Calculated properties

BaRuFeSe6 [P312, trigonal] by PBEsol -> C44 -4.36 GPa, maximum local spin moment 1.427 Bohr magnetons
Fe2BiSbO8 [Immm, orthorhombic], +2.4% uniaxial strain along [100], other dimensions held by LDA -> average DOS within approximately ±0.4 eV of the Fermi level 0.404 states/eV per atom, maximum local spin moment 3.700 Bohr magnetons
BaSr5Si2O10 [Fmm2, orthorhombic], -3.6% biaxial strain in the (001) plane by PBEsol -> frequency of the lowest Γ-point optical mode (negative values denote imaginary frequencies) 49.27 cm⁻¹, mean high-frequency relative permittivity 3.633, n_avg (long-wavelength limit, mean over directions) 1.906
YCu2Al3 [P6/mmm] by PBEsol -> average DOS within approximately ±0.2 eV of the Fermi level 0.262 states/eV per atom, Hill shear modulus 74.34 GPa, polycrystalline Young's modulus (Hill) 181.2 GPa, C11 190.4 GPa, C12 55.66 GPa, C13 64.57 GPa
ZnAg3 [Pm-3m, cubic] by PBEsol (remark: without LO-TO splitting) -> highest-frequency Γ mode without LO–TO splitting 179 cm⁻¹
Al3AsSb2 [I-4m2, tetragonal], +3% uniaxial strain along [001] by r2SCAN+rVV10 -> calculated band gap E_g 1.22 eV
TiAs2O6F2 [P-3m1, trigonal], on the lattice of HfAs2O6F2 by DD-RSH-CAM -> calculated band gap E_g 6.28 eV
Mo2NiRh [Cmmm, orthorhombic] by MS-PBEl -> average DOS within approximately ±0.2 eV of the Fermi level 0.846 states/eV per atom, average electron speed at the Fermi level 3.652 10⁵ m/s
K2ThCu2S4 [C2/m, monoclinic] by r²SCAN (remark: without LO-TO splitting) -> highest-frequency Γ mode without LO–TO splitting 310 cm⁻¹
ordered Mg0.2Zn0.8Se [R3m, rhombohedral] by PET-MAD-S 1.6 (machine-learned potential) -> mean atomic volume 23.4 Å³ per atom
Ta2Cr [P4/nmm, tetragonal] by PBEsol -> mean atomic volume 15.6 Å³ per atom
SrMoF6 [I4/m, tetragonal], +2% uniaxial strain along [110] by MACE-MPA-0 (machine-learned potential) (remark: without LO-TO splitting) -> highest-frequency Γ mode without LO–TO splitting 579 cm⁻¹
Rh2ZnAl [Fm-3m, cubic], +1% uniaxial strain along [001] by LDA (remark: without LO-TO splitting) -> highest-frequency Γ mode without LO–TO splitting 323 cm⁻¹
In2GaP2Bi [Cm, monoclinic] by PET-OMat-S (machine-learned potential) -> Hill shear modulus 22.41 GPa, polycrystalline Young's modulus (Hill) 58.20 GPa, ν_VRH 0.299, polycrystalline longitudinal elastic wave velocity v_l 3.736 km/s, speed of sound (shear waves, polycrystal) 2.001 km/s, Debye temperature derived from elastic moduli 218.6 K
BaAgIn6 [P4/mmm, tetragonal] by HSE06 (remark: doubtful: the k-mesh, or the interpolation on it, may be too coarse) -> average DOS within approximately ±0.2 eV of the Fermi level 0.312 states/eV per atom
RbMgSbBr6 [P312, trigonal] by PET-OMat-S (machine-learned potential) -> C44 4.38 GPa, ν_VRH 0.323, polycrystalline longitudinal elastic wave velocity v_l 2.300 km/s, speed of sound (shear waves, polycrystal) 1.177 km/s, Debye temperature derived from elastic moduli 116.1 K